{"compound": "Ag3 Au4", "space_group": "Immm, #71", "method": "hybrid DFT (HSE06)", "electronic DOS in a window of about ±0.2 eV centered on the Fermi energy [states/eV per atom]": 0.232}
{"compound": "Ru1 Sn1 Ti1 V1", "space_group": "F-43m, #216", "system": "Fe on the Ru site, 1 in every 8 substituted", "method": "PBEsol+DMFT", "maximum long-time d-shell magnetic moment in the paramagnetic phase [Bohr magnetons]": 2.582, "largest instantaneous d-shell magnetic moment [Bohr magnetons]": 2.939}
{"compound": "Ag1 Pt3", "space_group": "I4/mmm, #139", "system": "Mg on the Ag site, 1 in every 8 substituted", "method": "r2SCAN+SOC", "remark": "doubtful: it includes the strain energy of another functional's geometry", "substitutional energy [eV]": -2.35}
{"compound": "ordered Sc3AsTe1.5Se0.5", "space_group": "C2/m, #12", "system": "neutral Sc vacancy (next to 2 As, 1 Se and 3 Te), cell size N_atoms = 36", "method": "DFT (PBEsol)", "electronic DOS in a window of about ±0.4 eV centered on the Fermi energy [states/eV per atom]": 0.437}
{"compound": "ZnSb2", "space_group": "P21/c", "system": "(001) surface, 4.3 Å film", "method": "DFT (PBEsol)", "valence band maximum below the vacuum level [eV]": 4.94}
{"compound": "Mg1 S1 Se2 Zn2", "space_group": "P3m1, #156", "system": "(11-20) slab, 8.0-Å-thick slab", "method": "hybrid DFT (HSE06)", "calculated electronic band gap [eV]": 3.30}
{"compound": "Ge1 S2 Se4 Sn2", "system": "two-dimensional crystal", "method": "WC", "electron affinity [eV]": 5.38}
{"compound": "O4 Ru1 Y1", "space_group": "P21/c, #14", "method": "DFT (PBEsol)", "remark": "without LO-TO splitting", "maximum zone-center phonon frequency (no LO-TO splitting) [cm-1]": 697}
{"compound": "B2 S4 Sr1", "space_group": "P2/m, #10", "system": "Te on the S site (site 2 of 2), 1 in every 16 substituted", "method": "DFT-LDA", "remark": "doubtful: it includes the strain energy of another functional's geometry", "substitutional energy [eV]": 1.95}
{"compound": "ordered LaPd2In0.5Al1.5", "space_group": "C222, #21", "system": "neutral Al vacancy (5-fold site), cell size N_atoms = 30", "method": "hybrid DFT (HSE06)", "electronic DOS in a window of about ±0.4 eV centered on the Fermi energy [states/eV per atom]": 0.505}
{"compound": "Cd3Hg2SeTe4", "space_group": "Imm2", "method": "MACE-MPA-0 (machine-learned potential)", "cell volume per atom [Å³/atom]": 35.6}
{"compound": "F2 Mg1 Mn1 O8 P2 V1", "space_group": "P-1, #2", "method": "WC", "calculated width of the largest electronic gap close to E_F [eV]": 0.560, "calculated E_LUMO − E_HOMO [eV]": 0.000}